Computed values

compound  space group  case  functional  remark  result
InAlP2  P-4m2  Li on In's site, in the growth that favours it most, with chemical potentials relative to the elements of -1.19 eV for Li and -0.64 eV for In  r2SCAN with HSE06 band edges + a polaron self-interaction correction  not checked against measurements  formation energy at the VBM for charge state -1 3.02 eV
α-As2Te3  C2/m, #12  interstitial Ag atom (Ag_i), under the most favourable growth conditions for the dopant, Δμ_Ag = -0.12 eV relative to the elemental phase  r2SCAN+rVV10 with HSE06 band edges + a hydrogenic model with r2SCAN's band mass  a lower state may be missing; not checked against measurements  formation energy at the VBM for charge state 0 0.97 eV
MgZnSe2  P-4m2  Bi on Mg's site, an ordered alloy, in the growth that favours it most, with chemical potentials relative to the elements of 0 eV for Bi and -2.22 eV for Mg  r2SCAN+rVV10 with HSE06 band edges  not checked against measurements  formation energy at the VBM for charge state +1 -0.47 eV; formation energy at the VBM for charge state -1 4.70 eV; formation energy with the Fermi level at midgap 1.00 eV
rhombohedral MoS2  -  Li dopant on a Mo site (LiMo), at the chemical-potential limit giving the lowest formation energy, Δμ(Li) = -2.27 eV, Δμ(Mo) = -2.97 eV (elemental references)  r2SCAN+rVV10 with HSE06 band edges  not checked against measurements  formation energy at the VBM for charge state +1 4.05 eV; formation energy at the VBM for charge state 0 3.90 eV; formation energy at the VBM for charge state -1 4.16 eV; formation energy at the VBM for charge state -2 5.04 eV; formation energy with the Fermi level at midgap 3.45 eV